{"formula": "zinc-blende GaAs", "case": "Ga(As)–O(As), charge 0, spin 1/2, about C1 symmetry, nucleus: As with 4 Ga at 2.46 to 2.52 Å, 3.77 Å from the atom with the most spin", "xc": "PBEsol on HSE06 geometries", "remark": "the isotropic part lacks core polarization; in a test radical the isotropic part was over 25% off the all-electron value", "⁷⁵As isotropic hyperfine coupling constant a_iso [MHz]": 56.3, "⁷⁵As anisotropic hyperfine constant b (A∥ = a + 2b) [MHz]": 25.2}